DFT results

crystal; system; theory; result
[LaF4(H2O)3]− in water; distorted pentagonal bipyramidal, singlet; B3LYP-D4/C-PCM with no outer waters; "d(O–H) of the most positively charged hydrogen 0.970 angstrom; vibrational zero-point energy 199.1 kJ mol⁻¹; La coordination number 7"
[Ca(NO3)(H2O)6]⁺ cation in water; "distorted dodecahedral, singlet, ligand bound by 2 O; ligand, in any protonation state: nitrate"; B3LYP-D4/C-PCM with no outer waters; "d(O–H) of the most positively charged hydrogen 0.970 angstrom; vibrational zero-point energy 412.6 kJ mol⁻¹; Ca coordination number 8"
aqueous [Al(SO4)(OH)(H2O)4] complex; "octahedral, singlet, ligand bound by 1 sulfuryl O; ligand, in any protonation state: sulfate"; B3LYP-D4/C-PCM with no outer waters; "d(O–H) of the most positively charged hydrogen 0.972 angstrom; vibrational zero-point energy 349.4 kJ mol⁻¹; Al coordination number 6"
aqueous [Ni(S2O3)(H2O)5] complex; "octahedral, triplet, ligand bound by 1 S; ligand, in any protonation state: thiosulfate"; B3LYP-D4/C-PCM with no outer waters; "d(O–H) of the most positively charged hydrogen 0.971 angstrom; vibrational zero-point energy 366.4 kJ mol⁻¹; Ni coordination number 6"
[TiCl2(H2O)4]⁺ cation in water; octahedral, doublet; B3LYP-D4/C-PCM with no outer waters; "d(O–H) of the most positively charged hydrogen 0.972 angstrom; vibrational zero-point energy 264.2 kJ mol⁻¹; Ti coordination number 6"
aqueous [Ga(C6H6O7)(H2O)4]⁺; "octahedral, singlet, ligand bound by 1 alcohol O and 1 carboxyl O, protonated at carboxyl O ×2; ligand, in any protonation state: citrate"; B3LYP-D4/C-PCM with no outer waters; "d(O–H) of the most positively charged hydrogen 0.974 angstrom; vibrational zero-point energy 607.9 kJ mol⁻¹; Ga coordination number 6"
aqueous [Ru(HO2)(OH)3(H2O)2] complex; "octahedral, triplet, ligand bound by 1 O, protonated at O; ligand, in any protonation state: peroxide"; B3LYP-D4/C-PCM with no outer waters; "d(O–H) of the most positively charged hydrogen 0.973 angstrom; vibrational zero-point energy 281.4 kJ mol⁻¹; Ru coordination number 6"
aqueous [In(C2H8N2)(H2O)4]³⁺ ion; "octahedral, singlet, ligand bound by 2 amine N; ligand, in any protonation state: ethylenediamine"; B3LYP-D4/C-PCM with no outer waters; "d(O–H) of the most positively charged hydrogen 0.974 angstrom; vibrational zero-point energy 563.2 kJ mol⁻¹; In coordination number 6"
aqueous [Ga(C2H3N3)(H2O)5]³⁺ ion; "octahedral, singlet, ligand bound by 1 ring N, protonated at ring N; ligand, in any protonation state: 1,2,4-triazole"; B3LYP-D4/C-PCM with no outer waters; "d(O–H) of the most positively charged hydrogen 0.974 angstrom; vibrational zero-point energy 498.6 kJ mol⁻¹; Ga coordination number 6"
aqueous [Ga(C2O4)(OH)(H2O)3]; "octahedral, singlet, ligand bound by 2 carboxyl O; ligand, in any protonation state: oxalate"; B3LYP-D4/C-PCM with no outer waters; "d(O–H) of the most positively charged hydrogen 0.973 angstrom; vibrational zero-point energy 300.0 kJ mol⁻¹; Ga coordination number 6"
[SiF5(H2O)]− in water; octahedral, singlet; B3LYP-D4/C-PCM with no outer waters; "d(O–H) of the most positively charged hydrogen 0.973 angstrom; vibrational zero-point energy 102.2 kJ mol⁻¹; Si coordination number 6"
[Pb(C5H7O2)(H2O)3]⁺ cation in water; "roughly square pyramidal, singlet, ligand bound by 2 carbonyl O; ligand, in any protonation state: acetylacetonate"; B3LYP-D4/C-PCM with no outer waters; "d(O–H) of the most positively charged hydrogen 0.971 angstrom; vibrational zero-point energy 475.6 kJ mol⁻¹; Pb coordination number 5"
aqueous [Mo(H2O)6]³⁺; octahedral, quartet; B3LYP-D4/C-PCM with no outer waters; "d(O–H) of the most positively charged hydrogen 0.974 angstrom; vibrational zero-point energy 392.1 kJ mol⁻¹; Mo coordination number 6"
[Cu(CN)(H2O)4]⁺ cation in water; "square pyramidal, doublet, ligand bound by 1 C; ligand, in any protonation state: cyanide"; B3LYP-D4/C-PCM with no outer waters; "d(O–H) of the most positively charged hydrogen 0.973 angstrom; vibrational zero-point energy 278.9 kJ mol⁻¹; Cu coordination number 5"
aqueous species Sr(C2H4O7P2)(H2O)5²⁻; "distorted square antiprismatic, singlet, ligand bound by 1 alcohol OH and 2 phosphoryl O, protonated at coordinated alcohol O; ligand, in any protonation state: 1-hydroxyethane-1,1-diphosphonate"; B3LYP-D4/C-PCM with no outer waters; "d(O–H) of the most positively charged hydrogen 0.970 angstrom; vibrational zero-point energy 531.4 kJ mol⁻¹; Sr coordination number 8"
[RuF3(H2O)3]⁺ cation in water; octahedral, triplet; B3LYP-D4/C-PCM with no outer waters; "d(O–H) of the most positively charged hydrogen 0.976 angstrom; vibrational zero-point energy 221.6 kJ mol⁻¹; Ru coordination number 6"
aqueous [TeF2(OH)2] complex; seesaw, singlet; B3LYP-D4/C-PCM with no outer waters; "d(O–H) of the most positively charged hydrogen 0.977 angstrom; vibrational zero-point energy 78.3 kJ mol⁻¹; Te coordination number 4"
aqueous [Zr(H3SiO4)(OH)(H2O)6]²⁺ ion; "dodecahedral, singlet, ligand bound by 1 O, protonated at O ×3; ligand, in any protonation state: silicate"; B3LYP-D4/C-PCM with no outer waters; "d(O–H) of the most positively charged hydrogen 0.971 angstrom; vibrational zero-point energy 554.6 kJ mol⁻¹; Zr coordination number 8"
aqueous species NbOF4(OH)²⁻; octahedral, singlet; B3LYP-D4/C-PCM with no outer waters; "d(O–H) of the most positively charged hydrogen 0.969 angstrom; vibrational zero-point energy 59.3 kJ mol⁻¹; Nb coordination number 6"
aqueous [Mn(HO2)3(H2O)3]⁻; "distorted octahedral, sextet, ligand bound by 2 O and 1 OH, protonated at O ×2 and coordinated O; ligand, in any protonation state: peroxide"; B3LYP-D4/C-PCM with no outer waters; "d(O–H) of the most positively charged hydrogen 0.970 angstrom; vibrational zero-point energy 321.8 kJ mol⁻¹; Mn coordination number 6"
[Zn(H2PO4)(H2O)5]⁺ cation in water; "octahedral, singlet, ligand bound by 1 phosphoryl O, protonated at phosphoryl O ×2; ligand, in any protonation state: phosphate"; B3LYP-D4/C-PCM with no outer waters; "d(O–H) of the most positively charged hydrogen 0.973 angstrom; vibrational zero-point energy 423.2 kJ mol⁻¹; Zn coordination number 6"
[Ru(C2H2N3)(H2O)5]⁺ cation in water; "octahedral, singlet, ligand bound by 1 ring N; ligand, in any protonation state: 1,2,4-triazole"; B3LYP-D4/C-PCM with no outer waters; "d(O–H) of the most positively charged hydrogen 0.972 angstrom; vibrational zero-point energy 461.6 kJ mol⁻¹; Ru coordination number 6"
aqueous [Cu(C6H4N3)(H2O)] complex; "linear, singlet, ligand bound by 1 ring N; ligand, in any protonation state: benzotriazole"; B3LYP-D4/C-PCM with no outer waters; "d(O–H) of the most positively charged hydrogen 0.973 angstrom; vibrational zero-point energy 314.5 kJ mol⁻¹; Cu coordination number 2"
aqueous [Co(H2PO2)(H2O)5]⁺; "octahedral, quartet, ligand bound by 1 O; ligand, in any protonation state: hypophosphite"; B3LYP-D4/C-PCM with no outer waters; "d(O–H) of the most positively charged hydrogen 0.971 angstrom; vibrational zero-point energy 395.7 kJ mol⁻¹; Co coordination number 6"